{"formula": "Cu2CdSiTe2S2", "sg": "C2", "xc": "HSE06+SOC", "intrinsic charge-carrier density (ni, 900 K) [cm⁻³]": 1.7e+15}
{"formula": "Tl2O (thallous oxide)", "sg": "R-3m", "xc": "HSE06+SOC", "intrinsic charge-carrier density (ni, 600 K) [cm⁻³]": 2.1e+16, "intrinsic charge-carrier density (ni, 900 K) [cm⁻³]": 7.4e+17}
{"formula": "Ba4VN4", "sg": "P-1", "xc": "HSE06+SOC", "intrinsic charge-carrier density (ni, 300 K) [cm⁻³]": 5e+16, "intrinsic charge-carrier density (ni, 600 K) [cm⁻³]": 5.7e+18, "intrinsic charge-carrier density (ni, 900 K) [cm⁻³]": 3.7e+19}
{"formula": "Cu2ZnSnS4", "sg": "I-4", "xc": "r2SCAN+SOC", "remark": "The undoped crystal's own electrons and holes change the coefficient by 10 μV/K or more up to 10¹⁸ per cm³ at 600 K and up to 10¹⁹ at 900 K, and the second set's often at heavier doping and lower temperature too. Those values, of which some even have their sign reversed, hang on the gap, and on giving electrons and holes the same relaxation time. r2SCAN usually makes a gap too narrow. HSE06 gives these bands a gap of 1.32 eV", "intrinsic charge-carrier density (ni, 300 K) [cm⁻³]": 6.6e+14, "intrinsic charge-carrier density (ni, 600 K) [cm⁻³]": 2.5e+17, "intrinsic charge-carrier density (ni, 900 K) [cm⁻³]": 2.7e+18}